Simulation summary

When the (0001) surface of Zr2V3Ru (P63/mmc) (ending in half a plane of Ru over Zr) is calculated with r2SCAN, the outward displacement of the outermost Ru atoms relative to the slab centre is -0.26 Å.
When the orthorhombic Co$_{4}$Ir$_{5}$ (001) surface (Immm) (terminated by a half layer of Ir over Co$_{2}$Ir) is calculated with r2SCAN, the WF is 5.09 eV.
When a vacancy–Sb defect pair (V$_\text{Ge}$–Sb$_\text{Ge}$) in rutile germanium dioxide is calculated with HSE06 (remark: the host may rearrange around Sb_Ge–v_Ge(0)), the metastable (0/-) acceptor level above the valence band is 1.58 eV and the metastable (0/-) acceptor level below the conduction band is 2.16 eV.
We ran r2SCAN with HSE06 band edges on antisite Ca on the Zn sublattice in minrecordite (C$_{2}$CaO$_{6}$Zn) (at the defect's most favorable μ limit) (remark: further charges may be stable) and found that its formation energy E$_{f}$ of the defect with charge 0 for a Fermi level at the top of the valence band is 0.42 eV.
We ran r2SCAN on the monoclinic La$_{2}$MgO$_{6}$Rh (001) surface (P2$_{1}$/c) (terminated by La$_{2}$O$_{2}$ over 2 O and, on the other side, terminated by 2 O over MgRh) and found that its surface energy averaged over both terminations is 1.45 J/m2 and its average isotropic surface stress (positive = tensile) is 1.2 N/m.
When a dilute P impurity in orthorhombic Ir$_{3}$Si$_{4}$ (Pnma) is calculated with r2SCAN (remark: it replaces Si), the ΔH$_{sol}$ at saturation is 0.92 eV and the ΔV is -0.1 Å³ per solute atom.
When antisite Y on the Cu sublattice in tetragonal CuOSeY (P4/nmm) (at the defect's most favorable μ limit) is calculated with r2SCAN with HSE06 band edges, the formation energy E$_{f}$ of the defect with charge -4 for a Fermi level at the top of the valence band is 13.93 eV.
We ran r2SCAN+rVV10 on monoclinic PtSe$_{6}$V$_{2}$ (C2/m) and found that its V–Se nearest-neighbor distance is 2.44 Å and its Pt–Se nearest-neighbor distance is 2.50 Å.